hydroxylated monoclinic HfO2(-111), with 2.3 terminal OH and 2.3 bridging OH per nm², band of the Hf-N stretch of NH bonded to C and Hf (mixed with the skeletal bend at C bonded to two C and N; skeletal bend at Hf bonded to N and six O; the lower in wavenumber of 2 such; one mode per cell) at the reacting site after the step OH* + aniline → NHPh* + H2O, 1.3 nm² cell by r2SCAN+rVV10 (remark: such values missed their lab check in r2SCAN+rVV10; the product may have lower forms; less sure, as it couples to atoms that were held) → ν̃_harm 364 cm⁻¹, harmonic vibrational frequency upon H-to-D isotopic substitution 350 cm⁻¹
amorphous Zr2Al2O7, one Ne atom, at one cell's lowest site, centred 2.14 Å from the nearest atom of the undisturbed glass, closest contact Ne to O 2.36 Å by r2SCAN on r2SCAN+rVV10 geometries (remark: not checked against measurements; a learned potential made the glass) → ΔE_sol (free gas → dissolved state, negative if exothermic) 1.04 eV
α-In2Se3-type AlGaS2Se monolayer, atomic planes S/Al/Se/Ga/S from bottom to top, the polar form is the one with its fourfold metal below, in the reversed form with its fourfold metal above, on the polar form's lattice by r2SCAN (remark: not checked against measurements) → energy relative to the polar form -347.00 meV per 5-atom cell, step in the planar-averaged electrostatic potential, upper vacuum minus lower 1.818 V
unpassivated Co(0001) surface, reaction ZnEt* → Zn* + Et* (further dissociation; following ZnEt2 → ZnEt* + Et*; the grafted Zn is bonded to three Co of the surface), 0.84 nm² cell by RPBE//r2SCAN+rVV10 (remark: not checked against measurements) → reaction energy 0.76 eV, ΔE to the best-site product found 0.69 eV
(0001) LaF3 surface, ligand transfer F* + Al(CH3)3 → CH3* + AlF(CH3)2, which hands CH3 to a top La atom (originally bonded to 9 F; already with 2 CH3 in place of as many F), 1.33 nm² cell by ωB97M-V//r2SCAN+rVV10 (remark: r2SCAN+rVV10 missed its lab check on barriers; a higher saddle may lie on the way; the barrier may be largely the molecule's release from another site) → activation barrier relative to the adsorbed state 1.78 eV, apparent activation barrier relative to the separated reactants 0.20 eV, reverse barrier from the adsorbed products 0.48 eV
RuAl (space group No. 221), Hf diffusion via vacancies, on Al's site, paired with a vacancy of Al by PBEsol on r2SCAN geometries (remark: the same calculation in r2SCAN missed its lab check; a structure wasn't relaxed in its final electronic state; the vacancy wasn't relaxed in its final electronic state) → activation energy of diffusion at a fixed vacancy concentration 3.36 eV
orthorhombic Sb2Se3 (space group Pnma), interstitial K by r2SCAN+rVV10 (remark: this charge state isn't settled) → QTAIM charge of the K atom with the defect in the -1 charge state 0.73 e
α-cristobalite SiO2(101) with 4.9 single silanols per nm², reaction O-Ge(OEt)3* + NH3 → O-Ge(NH2)(OEt)2* + EtOH (co-reactant's ligand exchange; following O-H* + Ge(OEt)4 → O-Ge(OEt)3* + EtOH; the grafted Ge is bonded to one O of the surface), 1.63 nm² cell by r2SCAN+rVV10 → ZPE contribution to E_a (from the adsorbed state) -0.05 eV, ΔZPE (separated reactants → transition state) 0.06 eV, ZPE contribution to the adsorption energy of the intact reactant 0.11 eV, ΔZPVE from isolated reactants to isolated products 0.03 eV